Calculations on the point defect B$_{\mathrm{i}}$ in 3C-SiC (F-43m) with HSE06 (remark: a lower state may be missing; a charge may not be stable; this method missed its lab check on levels) yield an emission FWHM at 300 K for hole capture in charge state +2 of 0.58 eV.